DFT results

Within LAK on r²SCAN geometries, an In atom (bonded to 6 O; 3.72 Å from the defect) at an O vacancy holding one H (charge +1; as H on metal; the missing O was bonded to 2 In and 2 Ga; nearest metals Ga at 1.9 Å, In at 2.3 Å, Ga at 2.5 Å, In at 2.8 Å and Ga at 3.6 Å) in amorphous In-Ga-Zn oxide (In:Ga:Zn = 2:3:1) (remark: such values missed their lab check, which had only other elements; a learned potential made the glass) is found to have a ¹¹⁵In nuclear quadrupole coupling constant (C_Q) of -263 MHz.
An In atom (bonded to 6 O; to 5 O without the defect; 3.15 Å from the defect) at interstitial H (charge -1; as a hydroxyl; nearest metals Zn at 2.3 Å, In at 2.4 Å, In at 2.5 Å, In at 3.0 Å and In at 3.2 Å) in amorphous oxide with a metal composition of In:Ga:Zn = 3:1:1 was studied in LAK on r²SCAN geometries (remark: such values missed their lab check, which had only other elements; a learned potential made the glass; it may ionize in a larger cell; metals trap two of the electrons, and in HSE06 such forms are almost never as stable as charge +1; the sign means little, as η is near 1), where its ¹¹⁵In nuclear quadrupole coupling constant (C_Q) equals 311 MHz.